Within Stillinger-Weber (force field), HgZn2S2Se in Imm2, No. 44 is found to have a shear modulus (Hill average) of 23.36 GPa, a Young's modulus (Hill average) of 63.32 GPa, a Poisson's ratio (Hill average) of 0.355, a longitudinal speed of sound in a polycrystal of 4.216 km/s, a transverse speed of sound in a polycrystal of 1.998 km/s and an elastic Debye temperature of 237.3 K.

TiCo2Al2 in I4/mmm, No. 139 (2 GPa) was studied in PBEsol, where its magnetic moment equals 0.51 μB per atom.

Al6P2As3Sb in P-4m2, No. 115 was studied in AK13 (remark: doubtful), where its hole mass (harmonic mean over directions) equals 0.501 m_e.

Within PBEsol, Zr2TiZn in P4/mmm, No. 123 is found to have an elastic Debye temperature of 310.1 K.

Sc2InSbTe6 in Cm was studied in r²SCAN+D3(BJ), where its mean distance from the Sc site to its 6 nearest neighbours equals 2.952 Å.

Within PBEsol, LaCu2InO4 in P-3m1, No. 164 (under biaxial strain of +1.5% in the (0001) plane) (remark: without LO-TO splitting) is found to have a highest zone-center phonon of 701 cm⁻¹.

Within r2SCAN, SrZn3Ag2 in P6/mmm, No. 191 (in the unit cell of SrAu3Ag2) is found to have a resistivity from phonons at 300 K (in the basal plane) of 23.86 μΩ cm, a resistivity from phonons at 300 K (along c) of 14.17 μΩ cm, an electron-phonon coupling constant λ of 0.696 and an electrons' mean free path at 300 K of 6.441 nm.

Within PBEsol, BaCa2Sb2 in P-3m1, No. 164 is found to have a hole mass (harmonic mean over directions) of 0.492 m_e, a shear modulus (Hill average) of 17.44 GPa, a Young's modulus (Hill average) of 44.28 GPa, an elastic constant C11 of 56.02 GPa and an elastic constant C12 of 25.76 GPa.

Sr2Ni2Si5Ge in Amm2, No. 38 (2 GPa) was studied in r2SCAN, where its longest distance from Si to its first shell of neighbours equals 2.537 Å and its change in volume equals -2.030 %.

Within HISS, YSc2Al6 in P6/mmm, No. 191 is found to have a computed band gap of 0.00 eV.

Within r2SCAN, In2GaAs3 in P3m1, No. 156 (remark: doubtful: the gap is so narrow that the bands may be crossed or inverted) is found to have a computed smallest direct gap of 0.048 eV.

In2Ga3P4Sb in Cm, No. 8 was studied in GW (G0W0 from r²SCAN), where its computed band gap equals 1.41 eV.